formula & system & theory & remark & N 1s binding energy (referenced to the vacuum level of the adsorbate-free surface, calibrated to one measured line) [eV] \\
\hline
(-111) face of monoclinic-phase HfO2 hydroxylated to 2.3 terminal and 2.3 bridging OH nm⁻² with 2.3 coadsorbed H2O nm⁻² & N atom (bonded to 2 C and Hf, and to Hf of the surface) of intact adsorbed Hf(NEtMe)4, coverage 0.76 per nm² & HSE06 ΔSCF on r2SCAN+rVV10 geometries & its lab check passed, but had no case like this; at best metastable, as a reacted form is lower; a bond of the surface opens & 402.82 \\